First-principles data

DFT-HSE06 run on AlAs3GaIn(11-20) surface (P3m1), 4.1 Å film finished: computed Eg = 2.41 eV